DFT results

* alpha-cristobalite SiO$_{2}$ (101) surface, single silanol coverage 4.9 /nm², reaction O-Hf(NEt2)3* + NH3 → O-Hf(NH2)(NEt2)2* + HNEt2 (co-reactant's ligand exchange; following O-H* + Hf(NEt2)4 → O-Hf(NEt2)3* + HNEt2; the grafted Hf is bonded to one O and one OH of the surface), 1.63 nm² supercell: transition-state theory on r2SCAN+rVV10 (remark: this method missed its lab check on barriers; a higher saddle may lie on the way; a lower path may exist) log10 of the gas-surface reaction rate in s⁻¹ per free site at a reactant gas pressure of 1 Torr and 100 °C -3.2, log10 of the gas-surface reaction rate in s⁻¹ per free site at a reactant gas pressure of 1 Torr and 200 °C -2.2, log10 of the gas-surface reaction rate in s⁻¹ per free site at a reactant gas pressure of 1 Torr and 300 °C -1.4, log10 of the gas-surface reaction rate in s⁻¹ per free site at a reactant gas pressure of 1 Torr and 400 °C -0.9, log10 of the rate constant in s⁻¹ from the adsorbed state at 100 °C -1.5, log10 of the rate constant in s⁻¹ from the adsorbed state at 200 °C 1.5
* low-density a-InGaZnO$_{4}$ (ρ = 4.75 g/cm³), In atom (bonded to 5 O; 3.53 Å from the defect) at interstitial H (charge +1; as a hydroxyl; nearest metals In at 2.5 Å, In at 2.6 Å, In at 2.7 Å, Zn at 2.9 Å and Ga at 3.2 Å): HSE06 on r2SCAN geometries (remark: such values missed their lab check, which had only other elements; a learned potential made the glass) ¹¹⁵In quadrupolar coupling constant C_Q -300 MHz
* neutral K atom interacting with a neutral Pd atom in vacuum, lowest-energy state found, with respect to the isolated atoms: scalar-relativistic ωB97M-V (remark: not checked against measurements) pair interaction energy at an interatomic distance of 0.6 Å 899.4 eV, pair interaction energy at an interatomic distance of 0.7 Å 532.2 eV, pair interaction energy at an interatomic distance of 0.8 Å 311.5 eV, pair interaction energy at an interatomic distance of 0.9 Å 187.6 eV, pair interaction energy at an interatomic distance of 1 Å 116.8 eV, pair interaction energy at an interatomic distance of 1.1 Å 74.57 eV
* 3C-SiC, C-on-Si antisite complexed with O at the C position (C$_{\mathrm{Si}}$–O$_{\mathrm{C}}$), energetically preferred configuration in each charge state: HSE06 (remark: not checked against measurements) lowest of the three principal elastic dipole components, charge +2, Fermi level pinned to the VBM (positive = lattice dilation) -21.4 eV, median eigenvalue of P$_{ij}$ for q = +2 and E$_{F}$ = E$_{v}$ (positive = lattice expansion) -21.4 eV, largest principal elastic dipole component, q = +2, Fermi level referenced to and set at the VBM (positive sign for lattice dilation) 4.4 eV
* AlPt in P2$_{1}$3, No. 198, free-standing (100) slab, 2.93 nm thick,, 24 layers of atoms, each face ending in aluminum and platinum, cut 0.92 Å above the Al/Pt layer beneath: PBEsol + non-self-consistent spin-orbit coupling on rescaled r2SCAN geometries density of states at the Fermi level 0.136 states/(eV atom)
* amorphous In-Ga-Zn oxide (In:Ga:Zn = 4:2:3), O atom (bonded to 2 In and 1 Ga at 1.83 to 2.14 Å), defect-free, quenched sample 5: r2SCAN with semicore states (remark: such values missed their lab check; a learned potential made the glass) nuclear quadrupole coupling constant C_Q of ¹⁷O 3.78 MHz
* polar orthorhombic (Pca21) ZrO2 with Sn on 25% of the cation sites, stress-free, one quasi-random Zr24Sn8O64 cell, single domain, axis 1 the long one and 3 along the polarization as counted from fluorite: GGA-PBEsol (remark: not checked against measurements) e33 -2.96 C/m2, e31 -4.52 C/m2, e32 -2.74 C/m2, e15 -0.68 C/m2, e24 0.32 C/m2
* aqueous oxidation of the Si-H bond of Si(SiH3)(PH2)(OH)-H (a cluster model of silicon with phosphorus) by peracetic acid, extra explicit H2O: 3, etchant: 1 M, path: alternative to the lowest found, mechanism: one-step oxidation: PBE0-D3(BJ)/SMD//B3LYP-D4 (remark: this method missed its lab check) Gibbs energy of activation at 25 °C taken as the largest increase from the reactants or any preceding minimum 102.9 kJ mol⁻¹
* gas-phase dissociation TiMeCl2 → TiCl2 + CH3: B2GP-PLYP-D3(BJ)//ωB97X-D3(BJ) (remark: not checked against measurements) bond strength (BDE, 0 K) 2.45 eV
* one Ga atom on free-standing graphene with a four-atom vacancy (one C plus its three nearest neighbours removed) whose 6 rim atoms each carry one H: RPBE on r2SCAN+rVV10 geometries (remark: the same calculation in r2SCAN+rVV10 missed its lab check) E$_{sheet}$ + E$_{free}$ atom − E$_{sheet}$+atom at the most stable site 1.32 eV, energy of the transition state for crossing the sheet, with the free atom as zero 0.22 eV, most favorable site energy, adatom on the perfect sheet as reference -0.84 eV, energy relative to an adatom on the pristine sheet at the transition state for passing through 0.70 eV
* H2O adsorbed on hydroxylated β-Ga2O3(010), with 5.8 terminal OH and 5.8 bridging OH per nm², coverage 0.73 per nm², intact: r2SCAN+rVV10 net QTAIM charge of the adsorbate 0.03 e, adsorption-induced change in vacuum level, ΔE$_{vac}$ -0.02 eV
* zinc-blende GeSi in F-43m, Pt on Ge's site: r²SCAN Bader charge of the Pt atom in charge state +1 -1.70 e, Bader charge of the Pt atom in charge state 0 -1.87 e, Bader charge of the Pt atom in charge state -1 -2.03 e, Bader charge of the Pt atom in charge state -2 -2.28 e
* Ag at the Σ3 (112)[1$\bar{1}$0] symmetric tilt grain boundary of bcc Mo, Γ = 1/0.73 atoms/nm²: r²SCAN (remark: not checked against measurements) segregation energy to the free surface, referenced to a substitutional solute in bulk Mo, most favourable site on either fracture surface (negative favours segregation) -2.24 eV
* Pt in Fm$\bar{3}$m, No. 225, free-standing (110) slab, 1.11 nm thick,, d = 8 ML, current parallel to [001], T = 300 K: r2SCAN on rescaled PBEsol geometries (remark: not checked against measurements) ballistic conductance per unit width 22.3 G₀/nm, ballistic conductance per unit area 1.55 ×10¹⁵ S/m², specific ballistic conductance (G/A) divided by its bulk value 0.750, σ/σ$_{bulk}$ in the constant relaxation time approximation with τ = τ$_{bulk}$ 0.551
* Y-doped polar orthorhombic Hf$_{0.5}$Zr$_{0.5}$O$_{2}$ (Pca2₁) with Y on 6.25% of cation sites and charge-compensating vacancies on 1.56% of O sites, (111) film, +2% biaxial strain, one Hf$_{15}$Zr$_{15}$Y$_{2}$O$_{63}$ SQS: r2SCAN+rVV10 (remark: not checked against measurements) lattice parameter a 5.302 Å, cell length b 5.099 Å, c-axis lattice constant 5.125 Å
* gas-phase reaction HfCl3(OEt) → HfHCl3 + MeCHO: r2SCAN-D4//PBE0-D3(BJ) (remark: not checked against measurements; the saddle lies below the separated products) single-step barrier height in enthalpy at 298 K 213.5 kJ mol⁻¹
* inward diffusion of O at the Ni-terminated δ-Ni2Si(100) surface, axes b < a < c, the most weakly bound atom of an adsorbed layer of 5.7 O atoms/nm² (3 per cell), with the others left on the surface, from its most stable site up to 2.15 Å deep to that 2.15 to 4.3 Å deep: r2SCAN+rVV10 on rescaled rev-vdW-DF2 geometries (remark: not checked against measurements; a whole plane shifted sideways, so it may depend on the slab's size) overall classical barrier height (ZPE excluded) 2.52 eV
* gaseous Zr(OtBu)4, name: tetrakis(tert-butoxo)zirconium: ωB97M-V//ωB97X-D3(BJ) energy change on structural relaxation of the cation after vertical ionization -0.77 eV
* Cl adlayer on the Ni(111) surface, supercell area of 0.85 nm²: r2SCAN+rVV10//rev-vdW-DF2 (remark: not checked against measurements) average formation energy per adsorbate with respect to Cl$_{2}$ gas, 9.4 adsorbates/nm² -2.27 eV, average formation energy per adsorbate with respect to Cl$_{2}$ gas, 13.0 adsorbates/nm² -1.43 eV
* Al adatom on Al-terminated fluorite AuAl2(111), bulk-terminated, minimum-surface-energy termination: RPBE (remark: not checked against measurements; this ideal face wouldn't be stable in equilibrium) effective energy of formation at 300 °C with respect to the bulk stoichiometric crystal 0.11 eV
* silicon (111) surface with one CH$_{3}$ bonded to every outermost atom, C atom (in CO2; bonded to 2 O, and to C of the surface) of reacted CO2 (turned into C2H3O2 (with CH3 from the slab, on Si)), coverage = 0.87/nm2: PBEsol ΔSCF on r2SCAN+rVV10 geometries (remark: other products may be lower; less sure, as electrons probably drifted into a level that the hole pulls down) BE(C 1s) relative to E$_{vac}$ of the surface prior to adsorption (single-line experimental calibration) 291.90 eV
* clean TiN(100) vs. a-SiO$_{2}$ with 4.1 OH/nm², initial uptake of RuO4 after the inhibitor butanethiol (100 Pa; a full layer wherever it stays), gas-phase precursor at a pressure of 10 Pa: transition-state theory on optB88-vdW//r2SCAN+rVV10 (no better than guessing on published processes) (remark: r2SCAN+rVV10 missed its lab check on sticking probabilities; first steps on ideal surfaces, not a film's selectivity; one patch of a glass that a learned potential made; the limits are for a further step that takes 1 s or no time; the slab has a lower form; this approach missed its lab check on selectivity; uptake on TiN(100) is rough) lower bound on log₁₀(r_TiN(100)/r_SiO$_{2}$) at 150 °C -2.0, lower bound on log₁₀(r_TiN(100)/r_SiO$_{2}$) at 250 °C -1.4, lower bound on log₁₀(r_TiN(100)/r_SiO$_{2}$) at 350 °C -1.1, log10(r_TiN(100)/r_SiO$_{2}$) upper bound (150 °C) 10.1, log10(r_TiN(100)/r_SiO$_{2}$) upper bound (250 °C) 10.6, log10(r_TiN(100)/r_SiO$_{2}$) upper bound (350 °C) 11.0
* vacant O site near the boundary between non-crystalline Al$_{2}$O$_{3}$ and non-crystalline In$_{3}$GaZn$_{2}$O$_{8}$, 0.4 Å into the amorphous In3GaZn2O8 from interface 1, total charge +1, reaction: H in the O vacancy → the vacancy + H on a nearby anion: HISS + transition-state theory with a kT/h prefactor (remark: one path at one site in one model; not checked against measurements) log10 of the ZPE-corrected forward rate constant in s⁻¹ at 125 °C -10.3, log10 of the ZPE-corrected forward rate constant in s⁻¹ at 400 °C -0.6, decadic logarithm of the ZPVE-corrected rate constant of the reverse reaction in s⁻¹ at 125 °C -7.4, decadic logarithm of the ZPVE-corrected rate constant of the reverse reaction in s⁻¹ at 400 °C 1.1
* amorphous InZnO_x (In/Zn = 2/1), O atom (bonded to 2 In and 2 Zn; 2.83 Å from the defect) at an O vacancy holding one H (charge -1; as H on metal; the missing O was bonded to 3 In and 1 Zn; nearest metals Zn at 1.8 Å, In at 1.8 Å, In at 2.2 Å, Zn at 2.9 Å and In at 3.2 Å): HSE06 on r2SCAN geometries (remark: such values missed their lab check; a learned potential made the glass; it may ionize in a larger cell; metals trap two of the electrons, and in HSE06 such forms are almost never as stable as charge +1) nuclear quadrupole coupling constant C_Q of ¹⁷O -3.43 MHz